First-principles data

beta-SeO<sub>2</sub>, (100) slab
functional: r2SCAN+rVV10
remark: may be polar
surface energy γ: 1.48 J/m2

Cd7 Zr1 in Fm-3m, no. 225, (211) slab
functional: DFT-r2SCAN
surface energy γ: 0.87 J/m2

As3 Ti4 in I-43d, no. 220, (110) slab
functional: DFT-PBEsol
surface energy γ: 1.72 J/m2

Hf1 Sn1 Zn2 in P4/mmm, no. 123, (111) slab
functional: DFT-r2SCAN
surface energy γ: 1.03 J/m2

Cu2 Y3 in P4/mbm, no. 127, (310) slab
functional: DFT-r2SCAN
surface energy γ: 1.09 J/m2

Mn3 Si1 Ti2 in P6<sub>3</sub>/mmc, no. 194, (21-30) slab
functional: DFT-r2SCAN
surface energy γ: 2.16 J/m2

Ga2 Hf5 N3 in R-3m, no. 166, (10-11) slab
functional: DFT-r2SCAN
surface energy γ: 1.93 J/m2

Ca2 Cd3 Sn6 in Cmcm, no. 63, (130) slab
functional: DFT-r2SCAN
surface energy γ: 0.64 J/m2

Ag2 S4 Sn1 Zn1 in I-42m, no. 121, (110) slab
functional: DFT-r2SCAN
surface energy γ: 0.47 J/m2

Fe3Co in P4/mmm, (212) surface
functional: DFT-r2SCAN
surface energy γ: 2.84 J/m2

Ag9 K1 Zn2 in I4<sub>1</sub>/amd, no. 141, (110) slab, another termination
functional: DFT-r2SCAN
surface energy γ: 0.78 J/m2

CaRuO4 in P-1, (110) surface
functional: DFT-r2SCAN
surface energy γ: 0.56 J/m2

Mg5 Sn2 Sr1 in Immm, no. 71, (010) slab
functional: DFT-r2SCAN
surface energy γ: 0.58 J/m2

Ag1 Li1 O2 in P2<sub>1</sub>/c, no. 14, (011) slab
functional: DFT-r2SCAN
surface energy γ: 1.23 J/m2

TiZn2Sn in P4/mmm, (110) surface
functional: DFT-r2SCAN
surface energy γ: 1.04 J/m2

Cu2HgSiTeS3 in Cm, (010) surface
functional: DFT-r2SCAN
surface energy γ: 0.39 J/m2

O7 Tl4 V2 in P-3m1, no. 164, (20-21) slab
functional: DFT-r2SCAN
surface energy γ: 0.28 J/m2

As1 Cd2 P3 Si2 in C2, no. 5, (11-1) slab
functional: DFT-r2SCAN
surface energy γ: 0.76 J/m2

Ni2GaAs in P21/c, (111) surface, no spin
functional: DFT-r2SCAN
surface energy γ: 1.18 J/m2

CaAlSiH in P3m1, (01-13) surface
functional: DFT-r2SCAN
remark: may be polar
surface energy γ: 0.96 J/m2

Hf2Co7 in Fmmm, (130) surface
functional: DFT-r2SCAN
surface energy γ: 2.53 J/m2

Ga1 In1 N2 in I-42d, no. 122, (001) slab
functional: DFT-r2SCAN
remark: may be polar
surface energy γ: 2.29 J/m2

chalcopyrite AgAlTe<sub>2</sub>, (110) slab
functional: r2SCAN+rVV10
surface energy γ: 0.43 J/m2

Ge1 Rb1 S3 Tl1 in C2/m, no. 12, (010) slab
functional: r2SCAN+rVV10
surface energy γ: 0.21 J/m2